First-principles data

## Ba2RhPd3Bi4 (space group P-4m2)
r2SCAN+rVV10 results
number of electrons in occupied 5p states per Ba atom: 6.0
barycentre of the filled part of the Ba 5p band referenced to the Fermi energy: -13.72 eV
number of electrons in occupied 4d states per Rh atom: 8.6
barycentre of the filled part of the Rh 4d band referenced to the Fermi energy: -1.90 eV
number of electrons in occupied 4d states per Pd atom: 9.4
barycentre of the filled part of the Pd 4d band referenced to the Fermi energy: -3.04 eV

## Ir5Pt (space group Cmmm)
r²SCAN results
Im ε_inter at ħω = 3 eV: 17
Im ε_inter at ħω = 5 eV: 5.8

## O8 Rh3 Sc2 (space group C2/m, No. 12)
r²SCAN results
cell volume per atom: 11.4 Å3/atom

## Ni1 Sn1 Y2 (space group P21/m, No. 11)
r²SCAN results
Im ε_inter at ħω = 3 eV: 9.1
Im ε_inter at ħω = 5 eV: 9.4